Q: What does ωB97M-V/SMD//B3LYP-D4 with no outer waters give for [Hg(OH)(H<sub>2</sub>O)<sub>2</sub>]+ in water (distorted T-shaped, singlet)?
A: The intrinsic atomic orbital partial charge on mercury is 1.40 e, the sum of IAO atomic charges over the OH ligand is -0.61 e, the mean q<sub>IAO</sub> per H₂O ligand is 0.11 e and the IAO partial charge of the most positively charged hydrogen atom is 0.462 e.

Task: estimate the scalar-relativistic MP2 result for a two-atom system of uncharged Mn and Ge in free space (lowest electronic state found, head-on collision, vs. center-of-mass energy) (remark: not checked against measurements).
Answer: closest-approach distance at 1 eV 1.913 Å, closest-approach distance at 3 eV 1.773 Å, closest-approach distance at 10 eV 1.531 Å, closest-approach distance at 30 eV 1.259 Å, closest-approach distance at 100 eV 0.999 Å and closest-approach distance at 300 eV 0.769 Å

Q: What does PBEsol on HSE06 geometries give for the complex formed by antisite O on the N sublattice and a Si-site vacancy in sinoite (Si<sub>2</sub>N<sub>2</sub>O) (charge 0, spin 1/2, about C1 symmetry, nucleus: Si with 1 O at 1.62 Å and 3 N at 1.70 to 1.89 Å, 3.08 Å from the atom with the most spin)?
A: The site spin magnetisation (Voronoi-cell integration) is 0.020 electrons.

Q: What does r²SCAN + T-matrix and Boltzmann transport give for substitutional Ta on the In site in ZB InAs (q = +2, no scattering by free electrons or holes) (remark: this method missed its lab check on dopants that give free carriers; the defect's scattering is probably a little low; the change in the bonds probably reaches beyond the atoms calculated; the host's gap nearly or wholly closes in this functional)?
A: The defect density required to reduce the lattice thermal conductivity by 10% at 300 K is 1e+19 cm^-3 and the defect density required to reduce the lattice thermal conductivity by 50% at 300 K is 1.4e+20 cm^-3.

Task: estimate the r²SCAN+SOC result for CrB-type YSi (at the r2SCAN equilibrium geometry, lattice constants ordered c < a < b).
Answer: ρλ along the a axis at constant λ 58.7 ×10⁻¹⁶ Ω m², product of bulk resistivity and electron mean free path for current along b, with constant mean free path 33.4 ×10⁻¹⁶ Ω m², ρ₀λ product along c (constant mean free path approximation) 8.21 ×10⁻¹⁶ Ω m² and constant-mean-free-path ρλ (harmonic mean over the three principal axes) 17.8 ×10⁻¹⁶ Ω m²

Q: What does r²SCAN + Boltzmann transport give for fcc Ag(111) with 4.3 nm⁻² of O, randomly deposited and then annealed (averaged over 2 configurations, surface cell area 117 Å²) (remark: this method missed its lab check; some of the deposited atoms didn't stay)?
A: The 1 - p (0 for a specular surface) is 0.694 and the thickness-normalised excess resistivity Δρ·d for one surface of a thick film is 10.67 μΩ cm nm.

Task: estimate the transition-state theory with Eckart tunneling on PW6B95-D3(BJ)//ωB97X-D3(BJ) result for the gas-phase formation of Zn(SiHCl<sub>2</sub>)(C<sub>2</sub>H<sub>5</sub>) and C<sub>2</sub>H<sub>6</sub> from Zn(C<sub>2</sub>H<sub>5</sub>)<sub>2</sub> and SiH<sub>2</sub>Cl<sub>2</sub> by silylation (remark: not checked against measurements).
Answer: log₁₀[k<sub>∞</sub>(100 °C)/(cm³ molec⁻¹ s⁻¹)] -34.0, log₁₀[k<sub>∞</sub>(200 °C)/(cm³ molec⁻¹ s⁻¹)] -30.1, log₁₀[k<sub>∞</sub>(300 °C)/(cm³ molec⁻¹ s⁻¹)] -27.5 and log₁₀[k<sub>∞</sub>(400 °C)/(cm³ molec⁻¹ s⁻¹)] -25.6

Task: estimate the ωB97X-D3(BJ) result for the TS of the ligand exchange Zn(C<sub>2</sub>H<sub>5</sub>)<sub>2</sub>(g) + Si<sub>2</sub>H<sub>6</sub>(g) → ZnH(C<sub>2</sub>H<sub>5</sub>)(g) + CH<sub>3</sub>CH<sub>2</sub>SiH<sub>2</sub>SiH<sub>3</sub>(g) (on the singlet surface).
Answer: imaginary-mode wavenumber (magnitude) 354 cm-1, zinc–silicon interatomic distance for the additional bond joining the reactants 2.45 Å, Mayer bond order of the additional Zn–Si bond between the two reactants 0.36 and q<sub>Hirshfeld</sub> (first reactant fragment) 0.11 e

Q: What does ωB97M-V//ωB97X-D3(BJ) give for gaseous SbMe2(NCO) (name: (isocyanato)dimethylantimony)?
A: The weight of Sb-centered 5p orbitals in the vertical-ionization hole orbital is 45 %, the weight of C-centered 2p orbitals in the vertical-ionization hole orbital is 16 %, the weight of Sb-centered 5s orbitals in the vertical-ionization hole orbital is 15 %, the weight of N-centered 2p orbitals in the vertical-ionization hole orbital is 12 %, the weight of O-centered 2p orbitals in the vertical-ionization hole orbital is 5 % and the weight of H-centered 1s orbitals in the vertical-ionization hole orbital is 4 %.

Q: What does rev-vdW-DF2 give for the reaction Ta(NH)Cl4* + H* → Ta(NH)Cl3* + HCl* on N-terminated ε-TaN(10-11) (remark: this method missed its lab check; a bond is so stretched that an adsorbate may be little more than its pieces; the barrier may be far too high, as the path may not begin at the reactant's lowest pose; only an estimate, as no saddle converged; a reactant or product has no intact minimum)?
A: The E<sub>TS</sub> − E<sub>IS</sub>, with the reactants adsorbed separately as the initial state is 2.40 eV.

Task: estimate the PBEsol on r²SCAN geometries result for Se on N's site at the intrinsic stacking fault on (111) in BN in F-43m, #216 (charge state +1) (remark: not checked against measurements).
Answer: dopant segregation energy at the site closest to the fault plane, taken from the side of the polar fault with the lower dopant energy, negative values meaning segregation is favored -0.170 eV and dopant segregation energy at the most favorable site near the fault, taken from the side of the polar fault with the lower dopant energy, negative values meaning segregation is favored -0.185 eV

Task: estimate the rev-vdW-DF2 result for the elementary step Mo(CO)5* + * → Mo(CO)4* + CO* on Mo(110) (remark: the barrier may be too low, as DFT didn't follow the whole path).
Answer: breaking Mo-C bond distance at the TS 2.74 Å, magnitude of the imaginary frequency at the transition state in the rigid-slab approximation 109 cm-1, Bader charge on the adsorbate in the transition state (net) -3.48 e and change in forward activation energy on including zero-point energy -0.01 eV

Q: What does DFT (r2SCAN) give for H hopping between interstitial positions in TiAl in P4/mmm, #123 (highest saddle point along the three-dimensional migration path, H adjacent to 2 Al and 1 Ti) (remark: run without spin, though r2SCAN would give the crystal moments; rough, from a coarse k-mesh)?
A: The relaxation volume is 3.4 Å^3.

Q: What does optB88-vdW//rev-vdW-DF2 give for HCl adsorbed on Cu(111) (remark: the same calculation in rev-vdW-DF2 missed its lab check on binding energies)?
A: The harmonic Gibbs free energy of adsorption at 10 Pa and 200 °C is 0.68 eV, the harmonic Gibbs free energy of adsorption at 10 Pa and 300 °C is 0.86 eV and the harmonic Gibbs free energy of adsorption at 10 Pa and 400 °C is 1.03 eV.

Q: What does DFT (r2SCAN) give for W_Al at the Σ5(310)[001] STGB in RuAl (CsCl structure) (segregant areal density 1.18 nm^-2) (remark: the solute's site lies off the boundary plane)?
A: The d<sub>min</sub>(W-Ru) is 2.54 Å, the d<sub>min</sub>(W-Al) is 2.86 Å, the Bader charge on the tungsten solute is 0.88 e and the segregation-induced normal expansion of the grain boundary, relative to the undecorated boundary is 0.04 Å.

Q: What does LAK + Landauer transport give for a (101) twin grain boundary in MnP-type NiSi decorated with interstitial N atoms (segregant areal density 0.99 nm^-2) (remark: the same calculation in r2SCAN missed its lab check on pure metals' clean boundaries; a lower structure may exist; may not be converged)?
A: The change in specific resistance relative to the clean grain boundary is 0.63 fΩ m², the specific resistance (resistance × area) is 2.38 fΩ m², the average electron reflection coefficient is 59.5 % and the G/A (Landauer) is 0.2500 ×10¹⁵ S/m².

Q: What does DFT (r2SCAN) give for interstitial Ni in C in Fd-3m, #227 (uncharged)?
A: The d(Ni–C) for the 3 closest C atoms is 1.73 Å, the k<sub>stretch</sub>(Ni–C) for the 3 nearest C atoms is 24.2 eV/Å², the distance from Ni to each of its 4th through 6th closest C neighbors is 1.76 Å and the k<sub>stretch</sub>(Ni–C) for the 4th–6th nearest C is 21.3 eV/Å².

Q: What does rev-vdW-DF2 give for CH<sub>3</sub>I(ads) on Ru(0001) (remark: this method missed its lab check)?
A: The binding energy to the surface (negative if bound) is -1.30 eV and the formation energy w.r.t. CH<sub>4</sub>(g) + HI(g) + H<sub>2</sub>(g) is -0.64 eV.

Task: estimate the B3LYP-D4/C-PCM result for the fourth intermediate in the aqueous cleavage of the Si-N bond of Si(NH2)F2-N(SiH3)2 (a cluster model of silicon nitride) by H3PO4 (3 further explicit waters, etchant at 1 mol/L, associative path; at this point: adduct).
Answer: length of the Si–N bond to the leaving group 1.960 Å

Task: estimate the r²SCAN with semicore states result for an O atom (bonded to 3 Ga at 1.84 to 1.98 Å) (the 4th highest in coupling of 4 such) in amorphous InGaO_x (In/Ga = 1/5) (quenched, defect-free, sample ID 1) (remark: such values missed their lab check; a learned potential made the glass).
Answer: ¹⁷O C_Q 5.38 MHz

Q: What does LAK ΔSCF on r²SCAN geometries give for an O atom (neighbours Zn at 2.02 Å (which has 4 O), In at 2.06 Å (4 O), In at 2.22 Å (6 O), Zn at 2.22 Å (5 O); 2.63 Å from the defect) at an O vacancy holding two H (charge 0; as two H on metals; the missing O was bonded to 1 In and 3 Zn; nearest metals Zn at 1.9 Å, Zn at 2.1 Å, In at 2.1 Å, Zn at 2.8 Å and Zn at 3.3 Å) in amorphous In-Ga-Zn oxide (In:Ga:Zn = 3:1:1) (remark: not checked against measurements; a learned potential made the glass)?
A: The XPS chemical shift ΔE<sub>b</sub> of the O 1s level relative to its mean in the defect-free film is -0.03 eV.

Task: estimate the HSE06 on r²SCAN geometries result for an In atom (bonded to 5 O and 1 H; to 5 O without the defect; 2.07 Å from the defect) at an O vacancy holding one H (charge +1; as H on metal; the missing O was bonded to 3 In and 1 Ga; nearest metals Ga at 1.9 Å, In at 2.2 Å, In at 2.4 Å, In at 2.6 Å and Zn at 3.3 Å) in low-density a-InGaZnO<sub>4</sub> model with ρ = 5.53 g·cm⁻³ (remark: such values missed their lab check, which had only other elements; a learned potential made the glass; includes a lasting rearrangement of the glass; the sign means little, as η is near 1).
Answer: C_Q (e²qQ/h) of ¹¹⁵In -262 MHz

Task: estimate the HSE06 ΔSCF on r²SCAN+rVV10 geometries result for a C atom (bonded to 3 H and C; one of 2 alike) of gaseous (bis(trimethylsilyl)amido)diethylindium (InEt2(hmds)) (single molecule in vacuum) (remark: its lab check passed, but lacked some of these elements).
Answer: E<sub>B</sub>(C 1s) (E<sub>vac</sub> = 0, calibrated to one experimental line) 290.24 eV and C 1s binding energy shift relative to C bonded to 4 H in gas-phase CH<sub>4</sub> -0.60 eV

Task: estimate the r²SCAN ΔSCF on r²SCAN+rVV10 geometries result for a Mo atom (in Cl3HMo; bonded to H and 3 Cl, and to O of the surface) of the adsorbed product of the step O-MoCl4* + AlHMe2 → O-MoHCl3* + AlMe2Cl (earlier: MoCl5 binds at O-H and loses Cl as HCl) on (101)-oriented α-cristobalite SiO<sub>2</sub> with a single-silanol surface concentration of 4.9 × 10¹⁴ cm⁻² (adsorption density 0.61 nm⁻²) (remark: not checked against measurements; the product may have lower forms; less sure, as electrons probably drifted into a level that the hole pulls down; about the mean of a spin-split line; functionals disagree widely; less sure for a transition metal in a compound).
Answer: core-level Mo 3d5/2 binding-energy shift (relative to Mo bonded to 6 C in gaseous hexacarbonylmolybdenum) 3.12 eV and final-state (screening) part of the Mo 3d5/2 shift (relative to Mo bonded to 6 C in gaseous hexacarbonylmolybdenum) -0.37 eV

Q: What does ωB97X-D3(BJ) give for gaseous RuF⁺ (quintet, cation of: ruthenium monofluoride)?
A: The energy of zero-point vibrations is 0.044 eV and the harm. freq. is 715 cm-1.

Q: What does LAK give for Nb<sub>2</sub>PdS<sub>6</sub> in C2/m, #12 (r²SCAN geometry, b < c < a setting) (remark: without dispersion, so weakly bound layers or chains may lie too far apart; its Fermi surface is small, so slight doping could change this greatly; it has a gap, or nearly one, in some functional, so may be no metal)?
A: The mean Fermi velocity v<sub>F</sub> is 2.56 ×10⁵ m/s.

Q: What does r²SCAN+rVV10 give for a surface N atom (bonded to H and Si, and to Si of the adsorbate; accepting an H bond from N, donating an H bond to N; level with the adsorbate-free surface's top heavy atom) beside the adsorbed product of the step N-H* + Si(nPr)(OMe)3 → N-Si(nPr)(OMe)2* + MeOH on β-Si3N4(0001) with 6.0 NH2 and 6.0 NH per nm² (coverage 0.67 per nm²) (remark: the product may have lower forms)?
A: The d(N–H) is 1.03 Å, the d(N–Si) is 1.73 Å, the r(N_surf–Si_ads) is 1.70 Å, the H-to-acceptor distance in the hydrogen bond received from nitrogen is 2.40 Å and the H···N distance as donor D in D–H···N is 1.97 Å.

Task: estimate the transition-state theory on r²SCAN-D4//PBE0-D3(BJ) result for the gas-phase reaction TiCp(OMe)3 + HF → TiF(OMe)3 + CpH (remark: not checked against measurements; the barrier from the reactants' complex may be much higher).
Answer: log10 of the rate per molecule in s⁻¹ at a co-reactant partial pressure of 100 Pa and 200 °C -0.3, log10 of the rate per molecule in s⁻¹ at a co-reactant partial pressure of 100 Pa and 300 °C 0.2 and log10 of the rate per molecule in s⁻¹ at a co-reactant partial pressure of 100 Pa and 400 °C 0.6

Task: estimate the PBEsol ΔSCF on r²SCAN geometries result for the complex formed by substitutional S on the O site and an O-site vacancy in beta-Ga<sub>2</sub>O<sub>3</sub> in C2/m, #12 (charge +2, on the O site with 4 Ga at 1.87 to 2.07 Å and the O site with 3 Ga at 1.84 to 1.94 Å, atom: Ga with 4 O at 1.84 to 2.16 Å and 1 S at 2.23 Å, 2.2 Å from the defect) (remark: such values missed their lab check, which had only other elements).
Answer: ΔE<sub>B</sub>(Ga 2p) relative to the same site in the perfect lattice 0.92 eV and Ga 2p XPS chemical shift vs. the mean of all gallium sites in the defect-free crystal 0.86 eV

Q: What does r²SCAN molecular dynamics give for the recoil ejection of SiH2 from the surface of hydrogen-terminated silicon (100)-(2×1) with singly capped dimer atoms, modified by adding 0.8 × 10¹⁴ cm⁻² of HCl (surface-normal impulse toward the vacuum on all of SiH<sub>2</sub>, linked to the slab by 2 Si–Si bonds, its Si located 1.78 Å below the uppermost atom, 1.18 nm² cell at 0 K) (remark: this method missed its lab check on differences between elements' cohesive energies; the threshold for a recoil of one of its atoms alone could be quite different)?
A: The recoil energy threshold is 6.27 eV and the threshold recoil energy / frozen-atom removal energy is 1.23.

Task: estimate the DFT (PBEsol) result for Hf on Au's site in Au in Fm-3m (remark: this method missed its lab check).
Answer: relaxation volume 2.9 Å^3, dE_f/dε for biaxial strain in the (111) plane, tension positive -20 meV/% and dE_f/dε (uniaxial stress ∥ [100], tensile ε > 0) -2 meV/%

Task: estimate the PBEsol (partly with r²SCAN force constants) + T-matrix and Boltzmann transport result for substitutional Ba on the Ga site in zinc-blende GaAs (Ba relaxes away from the ideal site, net defect charge -1, phonon scattering by carriers not included) (remark: the same calculation in r2SCAN missed its lab check on dopants that give free carriers; the defect's scattering is probably a little low; from a small supercell, whose images affect the defect strongly; rough, as an atom is too loosely held to be harmonic).
Answer: defect density required to reduce the lattice thermal conductivity by 10% at 300 K 2.3e+18 cm^-3 and defect density required to reduce the lattice thermal conductivity by 50% at 300 K 3.6e+19 cm^-3